Computed values

InAlN2 in I-42d by DFT (r2SCAN) → volume 12.7 Å³/atom
rhombohedral InAl$_{4}$Sb$_{5}$ in R3m, rhombohedral, P = 1 GPa by PET-OMat-S (machine-learned potential) → volume 30.8 Å³/atom
Nb4S3Se3Te2 in P3m1 by PBE+D3(BJ) → volume 21.2 Å³/atom
orthorhombic Ca$_{2}$BiTaO$_{6}$ in Pmm2, orthorhombic by DFT (PBE) → volume 17.1 Å³/atom
tetragonal Sn$_{2}$AlTaO$_{6}$ in P4/mmm, tetragonal by SevenNet-l3i5 (machine-learned potential) → volume 12.4 Å³/atom
orthorhombic WMoIrCoCu$_{4}$ in Amm2, orthorhombic, ε$_{biax}$ = -0.5% in the (001) plane by DFT (r2SCAN) → volume 12.9 Å³/atom
monoclinic ScAl$_{2}$B$_{5}$P$_{8}$ in Cm, monoclinic by DFT (r2SCAN) → volume 15.0 Å³/atom
tetragonal HgInO$_{2}$ in P4mm, tetragonal by PBE+D3(BJ) → volume 16.3 Å³/atom